CH3CCHCCH2 on the Sc/Si-terminated ScSi(010) surface (c < a < b setting) / rev-vdW-DF2 / closest C(ads)–Sc(surf) contact: 2.43 Å / closest C(ads)–Si(surf) contact: 1.88 Å / max. C-C bond length (adsorbate): 1.53 Å